{"compound": "hydroxylated monoclinic HfO2(-111), with 2.3 terminal OH and 2.3 bridging OH per nm²", "system": "surface Hf atom (bonded to 6 O, and to O of the adsorbate; 1.8 Å below the adsorbate-free surface's top heavy atom; one of 2 alike) beside reacted acetic acid (split into C2H3O2 (on Hf) and H (on O)), coverage 0.76 per nm²", "method": "HSE06 ΔSCF on r2SCAN+rVV10 geometries", "remark": "its lab check passed, but had no case like this; its calibration, in a metal, may not carry over; other products may be lower; less sure for a transition metal in a compound", "EB(Hf 4f7/2) (adsorbate-free surface E_vac = 0, calibrated to one experimental line) [eV]": 21.44}